Computed values

When CH3I/IrAl(110) with mixed Al/Ir termination is calculated with detailed balance with unit sticking on optB88-vdW//rev-vdW-DF2 (remark: the same calculation in rev-vdW-DF2 missed its lab check on binding energies), the log10 of the desorption rate constant in s⁻¹ at 200 °C is 6.4, the log10 of the desorption rate constant in s⁻¹ at 300 °C is 7.9 and the log10 of the desorption rate constant in s⁻¹ at 400 °C is 8.9.
When the reaction CCHO* + O* → CCO* + OH* on Ru(10-15) is calculated with optB88-vdW//rev-vdW-DF2 (remark: not checked against measurements), the energy change of the surface reaction, each species adsorbed on its own is 0.51 eV.
We ran LAK ΔSCF on r2SCAN geometries on an O atom (of a hydroxyl; neighbours Ga at 1.94 Å (which has 4 O), Zn at 2.11 Å (4 O), In at 2.24 Å (6 O); H at 0.974 Å; 0.97 Å from the defect) at interstitial H (charge +1; as a hydroxyl; nearest metals Ga at 2.3 Å, Zn at 2.6 Å, In at 2.6 Å, Zn at 3.1 Å and Zn at 3.4 Å) in low-density a-InGaZnO4 (ρ = 5.24 g/cm³) (remark: a learned potential made the glass; without the cell's charged background, about 0.2 eV higher per unit of positive charge) and found that its XPS chemical shift ΔEb of the O 1s level relative to its mean in the defect-free film is 2.32 eV.
When Hf-site Hg in monoclinic HfO2 (space group P2_1/c) (charge -2, atom: O with 2 Hf at 1.96 to 2.05 Å and 1 Hg at 2.22 Å, 2.2 Å from the defect) is calculated with r²SCAN, the ground-state q_Bader(O) is -1.22 e and the shift in the QTAIM atomic charge of O from its value in the defect-free crystal is 0.07 e.
We ran r²SCAN on an In atom (bonded to 6 O; 3.86 Å from the defect) at an O vacancy holding two H (charge +2; as one H on metal and a hydroxyl; the missing O was bonded to 1 In, 1 Ga and 1 Zn; nearest metals Ga at 1.8 Å, Zn at 2.1 Å, In at 2.1 Å, Ga at 3.0 Å and Zn at 3.6 Å) in amorphous In-Ga-Zn oxide (In:Ga:Zn = 2:1:1) (remark: such values missed their lab check, which had only other elements; a learned potential made the glass; includes a lasting rearrangement of the glass) and found that its C_Q (e²qQ/h) of ¹¹⁵In is 224 MHz and its EFG asymmetry parameter η is 0.16.
When an In-vacancy complex in c-Si (μ_tot(q = 0) = 1 μB, μ_tot(q = -1) = 2 μB) is calculated with HISS (remark: it has rearranged away from the named sites; the spin is unsure; such barriers missed their lab check, and real ones can be far lower), the Marcus barrier for electron capture in charge state 0 is 2.40 eV and the Marcus activation energy for hole capture by the defect in charge state -1 is 2.12 eV.
When the F-decorated Ge dangling-bond defect (two Ge-Ge back bonds, one Ge-O back bond) close to the Ge(001)-SiO2 interface (located in Ge, interface 1 at a distance of 0.6 Å) is calculated with r²SCAN (remark: one site in one model; the site was built around H, so may be tight; a lower structure may be missing; not checked against measurements), the ΔE_rxn for passivation (ref. molecular F2, EF at Ge midgap, neg. = exothermic) is -3.87 eV and the passivation energy with HF, releasing 1/2 H2 (negative if exothermic, Fermi level at Ge midgap) is -1.05 eV.
We ran r2SCAN (VASP) on bismuth on a germanium site at a coherent twin boundary (CTB) on (111) in Ge (space group Fd-3m) (q = 0, incl. its charge carrier as under heavy doping, this site minus the bulk site) (remark: not checked against measurements) and found that its segregation energy in a hexagonally stacked layer 1.2 Å from the fault centre is -0.077 eV, its site energy at 2.1 Å from the fault center (cubic stacking) is -0.057 eV, its site energy at 4.5 Å from the fault center (cubic stacking) is 0.012 eV and its site energy at 5.3 Å from the fault center (cubic stacking) is 0.001 eV.
When Ag at the Σ9 (114)[1-10] symmetric tilt grain boundary in fcc Cu (substituting on the most open Cu site, one solute atom per 1.08 nm²) is calculated with r²SCAN (remark: this method missed its lab check), the E_seg relative to a substitutional site in bulk Cu (negative if bound) is -0.50 eV.
When the appearance of Cl⁺ from gaseous PtOCl under electron impact (co-products: PtO + 2 e⁻) is calculated with PBE0-D3(BJ)//ωB97X-D3(BJ) (remark: not checked against measurements; a ground state's spin is unsure), the thermodynamic energy threshold E_thr at 0 K is 16.35 eV.
We ran r2SCAN+rVV10 on the band of the rock of CH3 bonded to N (mixed with the Hf-N stretch of N bonded to two C and Hf; the 3rd highest in wavenumber of 3 such; one mode per cell) at the reacting site after the step N-H* + Hf(NMe2)4 → N-Hf(NMe2)3* + HNMe2 on AlN(10-10) fully covered with Al–NH2 and N–H groups (one adsorbate per top-layer Al or N) (cell area 0.9 nm²) (remark: noisy force constants; the product may have lower forms) and found that its contribution of the assigned motion to the band is 41 %.
When interstitial O in rutile SnO2 (space group P42/mnm) (charge +1, spin 1/2, about C1 symmetry, nucleus: O with 3 Sn at 2.05 to 2.10 Å, 2.67 Å from the atom with the most spin) is calculated with r2SCAN on HSE06 geometries, the ¹⁷O quadrupolar coupling constant CQ is 6.51 MHz and the net spin within the atom's Voronoi cell is 0.014 electrons.